Computed values

[GGA-PBEsol] Li₂In₃Ge₃ (space group P6₃cm): shear modulus = 20 GPa, Young modulus = 52 GPa
[r2SCAN meta-GGA] Ti₂V₄C₅ (space group C2/m): shear modulus = 177 GPa, Young modulus = 426 GPa
[r2SCAN meta-GGA] Mn₆WO₁₂ (space group R3̄): shear modulus = 86 GPa, Young modulus = 222 GPa
[r2SCAN meta-GGA] Zr₂O₃S (space group P4/nmm): shear modulus = 105 GPa, Young modulus = 269 GPa
[r2SCAN meta-GGA] Ba6SnNb4O18 (space group R-3m): shear modulus = 66 GPa, Young modulus = 170 GPa
[r2SCAN meta-GGA] Al₃O₃(PO₄) (space group P31m): shear modulus = 61 GPa, Young modulus = 163 GPa
[r2SCAN+rVV10] PdSi₄O₉N₂ (space group P1̄): shear modulus = 30 GPa, Young modulus = 70 GPa
[r2SCAN meta-GGA] TiAg₇Cd₃Al₃B₄ (space group P3m1): shear modulus = 43 GPa, Young modulus = 113 GPa
[r2SCAN+U] BaVO3 (space group C2221): shear modulus = 65 GPa, Young modulus = 166 GPa
[r2SCAN meta-GGA] V4P3S (space group Pmm2): shear modulus = 110 GPa, Young modulus = 251 GPa
[r2SCAN meta-GGA] orthorhombic LaTaO₄: shear modulus = 72 GPa, Young modulus = 184 GPa
[r2SCAN+rVV10] ordered Ga₀.₂₅Al₀.₇₅Sb (space group P4̄3m): shear modulus = 33 GPa, Young modulus = 82 GPa
[r2SCAN meta-GGA] MnFeAl₂ (space group I4/mmm): shear modulus = 71 GPa, Young modulus = 177 GPa
[r2SCAN meta-GGA] CsTlP2S6 (space group Imm2): shear modulus = 5 GPa, Young modulus = 14 GPa
[r2SCAN meta-GGA] ScHf₂N₃ (space group P6₃/mmc): shear modulus = 166 GPa, Young modulus = 408 GPa
[GGA-PBEsol] ScMgCuAu (space group F4̄3m): shear modulus = 38 GPa, Young modulus = 102 GPa
[r2SCAN+rVV10] HfGeSi (space group Fdd2): shear modulus = 104 GPa, Young modulus = 248 GPa
[r2SCAN meta-GGA] W₅B₄C₃ (space group P6̄m2): shear modulus = 287 GPa, Young modulus = 682 GPa
[r2SCAN meta-GGA] PbTh₂O₂ (space group P3̄m1): shear modulus = 35 GPa, Young modulus = 96 GPa
[r2SCAN meta-GGA] CsTiBO₄ (space group F4̄3m): shear modulus = 55 GPa, Young modulus = 145 GPa
[r2SCAN meta-GGA] Nb₄C₃S (space group P6₃/mmc): shear modulus = 151 GPa, Young modulus = 378 GPa
[r2SCAN+U] Mg₃Ni₃MnO₈ (space group R3̄m): shear modulus = 104 GPa, Young modulus = 259 GPa
[r2SCAN+U] RhVO₄ (space group C2/m): shear modulus = 57 GPa, Young modulus = 155 GPa
[r2SCAN meta-GGA] YSF (space group P6̄m2): shear modulus = 50 GPa, Young modulus = 131 GPa
[r2SCAN meta-GGA] Ti7TaN8 (space group Fm-3m): shear modulus = 198 GPa, Young modulus = 488 GPa
[r2SCAN meta-GGA] La₃InPo₆ (space group Cmc2₁): shear modulus = 15 GPa, Young modulus = 38 GPa
[r2SCAN+rVV10] Tl₄Zr₃Se₈ (space group R3̄m): shear modulus = 27 GPa, Young modulus = 69 GPa
[r2SCAN+rVV10] RaBaCe₂As₄ (space group Imma): shear modulus = 31 GPa, Young modulus = 79 GPa
[r2SCAN+rVV10] InGeAsS (space group P6₃mc): shear modulus = 21 GPa, Young modulus = 52 GPa
[r2SCAN+rVV10] CdAl₂Te₄ (space group Pmm2): shear modulus = 15 GPa, Young modulus = 40 GPa
[r2SCAN meta-GGA] Cu₂GaAlO₄ (space group R3̄m): shear modulus = 76 GPa, Young modulus = 200 GPa
[r2SCAN meta-GGA] PtBe₄Zn (space group F4̄3m): shear modulus = 136 GPa, Young modulus = 322 GPa